First-principles data

Compound & Symmetry & System & Method & Remark & Result \\
\hline
O vacancy near the interface of orthorhombic HfO2(100) on amorphous SiO2 & - & d = 0.6 Å from interface 1 into a-SiO2, first shell 1 Hf / 1 Si & HSE06 & one site in one model & net spin magnetic moment in charge state +2 0.00 Bohr magnetons; shortest Si–Hf separation across the vacancy, charge state +2 5.69 angstrom \\
bond-breaking step MoO2Br2* → MoOBr2* + O* on boron-precovered molybdenum (110), 23.2 B nm⁻² & - & surface cell area 1.12 nm² & optB88-vdW//rev-vdW-DF2 & the same calculation in rev-vdW-DF2 missed its lab check on clean surfaces' barriers; a ligand has nearly left the adsorbed molecule & barrier height from the adsorbed reactant to the transition state 0.26 eV \\
the gas-phase abstraction TaH3Cp2 + NH2 → TaH2Cp2 + NH3 & - & - & PBE0-D3(BJ)//ωB97X-D3(BJ) & the same calculation in ωB97M-V missed its lab check on activation energies; strong spin-orbit coupling is left out & ΔH‡ (298 K, doublet path, vs. separated reactants) -16.7 kJ/mol \\
amorphous In-Zn oxide (In:Zn = 1:2) & - & In atom (with a share of the trapped electrons; neighbours O at 2.08, 2.14 and 2.24 Å; nearest metal Zn at 2.46 Å; 3.08 Å from the defect) at an O vacancy holding one H (charge -1; as H on metal; the missing O was bonded to 3 Zn; nearest metals Zn at 1.7 Å, Zn at 1.7 Å, Zn at 2.8 Å, Zn at 3.1 Å and In at 3.1 Å) & r²SCAN & not checked against measurements; a learned potential made the glass; it may ionize in a larger cell; metals trap two of the electrons, and in HSE06 such forms are almost never as stable as charge +1; includes a lasting rearrangement of the glass; without the cell's charged background, about 0.2 eV higher per unit of positive charge; with the core hole its sign may differ & initial-state In 1s core-level shift (CLS) from the mean In binding energy in the defect-free film -0.16 eV; defect-induced initial-state shift in the In 1s binding energy of the same atom -0.16 eV \\
H elimination from adsorbed AlH2(acac), giving adsorbed AlH(acac) and H, on Pt(111) & - & acac: acetylacetonate & harmonic transition-state theory on optB88-vdW//rev-vdW-DF2 & the same calculation in rev-vdW-DF2 missed its lab check on barriers; a pose with a barely broken bond is lower; the saddle is mainly another motion than the bond's breaking & log10 of the backward rate constant in site⁻¹ s⁻¹ at 300 °C and unit coverages -11.3 \\
clean C54-TiSi2(001) & - & surface Ti atom (bonded to H and 8 Si, and to Si of the adsorbate; level with the adsorbate-free surface's top heavy atom; one of 2 alike) beside reacted SiH3Cl (split into SiH3 (on Si and Ti) and Cl (on Ti)), θ = 0.64 nm⁻² & RPBE ΔSCF on r²SCAN+rVV10 geometries & its lab check passed, but had no case like this; the thin slab distorts; the surface is metastable, as it has a lower form; other products may be lower & ΔBE(Ti 2p3/2) vs. the substrate peak 0.48 eV \\
rhodium silicide & Pnma, No. 62 & In dopant on a Rh site (In_Rh) & r²SCAN & - & q_Bader(In) 0.57 e; local magnetic moment on In 0 Bohr magnetons; defect relaxation volume 10.4 Å^3; minimum In-Si distance 2.58 angstrom; minimum In-Rh distance 2.76 angstrom \\
MgAl2O4 spinel & Fd-3m & Sb on Mg's site, with the pure elements as reservoirs & HSE06 & not checked against measurements & ΔEf(q = -1) with the Fermi energy at the VBM 14.79 eV \\